## O vacancy with 2 N in place of 2 O beside it near the interface of amorphous SiO2 on amorphous InGaZnO4, within non-crystalline InGaZnO4, 3.3 Å from interface no. 1
HISS results
remark: one site in one model; includes a wider rearrangement of the stack; a lower structure may be missing; an unsure charge correction; not checked against measurements
passivation energy relative to N2 and O2 molecular reservoirs (negative = exothermic), E_F at midgap of amorphous InGaZnO4: 4.23 eV